Computed values

crystal  space group  case  method  remark  quadrupole coupling eQVzz/h of ²⁷Al [MHz]  net spin on the atom (in its Voronoi cell) [electrons]
wurtzite AlN  -  complex of a Li-on-Al substitution and a Ge-on-Al substitution, charge 0, spin 1/2, about Cs symmetry, nucleus: Al with 4 N at 1.89 to 1.90 Å, 2.82 Å from the atom with the most spin  DD-PBE0 on HSE06 geometries  -  1.71  -0.003
α-Al2O3  R-3c  Ca on Al's site next to F on O's site, charge -1, spin 1/2, about C1 symmetry, nucleus: Al with 5 O at 1.83 to 2.03 Å, with the most spin  PBEsol on HSE06 geometries  this charge is never the stable one  -6.79  0.285